Task: estimate the DFT-PBE result for InGa3SbAs3 (No. 38).
Answer: density 5.174 g/cm³, mean distance to the nearest neighbour 2.567 Å, lattice constant a 4.226 Å, lattice constant b 8.489 Å, lattice constant c 12.00 Å and mean distance from Sb to its 4 nearest neighbours 2.680 Å